DFT results

| Formula | Case | Method | Remark | Result |
|---|---|---|---|---|
| α-cristobalite SiO2(101) with a single-silanol surface concentration of 4.9 × 10¹⁴ cm⁻² | reaction O-H* + Al(acac)3 → O-Al(acac)2* + Hacac (first ligand exchange), 1.63 nm² supercell | HSE06-D3(BJ)//r²SCAN+rVV10 | not checked against measurements | adsorption energy before reaction (negative if bound) -1.53 eV; reaction energy (from the separated reactants to the separated products) -0.80 eV; reaction energy (from the separated reactants to the adsorbed products, before desorption) -1.43 eV; desorption energy of the gaseous product 0.62 eV |
| bare Ge(100), with buckled dimers (p(2×2)) | reaction NH3 → NH2* + H* (dissociative adsorption), 1.28 nm² cell | r²SCAN+rVV10 | not checked against measurements | adsorption energy before reaction (negative if bound) -1.22 eV; reaction energy (from the separated reactants to the product) -0.84 eV; reaction energy (from the separated reactants to the product, at the best site found) -1.07 eV |
| H-covered Si(001)-2×1 with rebonded SB steps | reaction SiH3(g) + H* → SiH4(g) (abstraction by a radical) at a surface Si atom that is rebonded to a step, 4.73 nm² cell | r²SCAN+rVV10 | not checked against measurements; the surface has already gained unpaired spins | adsorption energy before reaction (negative if bound) -0.66 eV |
| a-Si3N4 surface model with 4.3 NH2 sites and 4.3 NH sites per nm² | etch step (*N)3Si(NH2) + HF(g) → (*N)2SiF(NH2) + *NH (HF breaking the Si-N back bond), Si center with Si-N distances of 1.73, 1.73, 1.79 and 1.79 Å before reaction, 1.79 Å bond cleaved, 1.16 nm² simulation cell | r²SCAN+rVV10 | not checked against measurements; one patch of a glass that a learned potential made; one site of one small amorphous model; the surface is metastable, as it has a lower form | adsorption energy before reaction (negative if bound) -1.01 eV |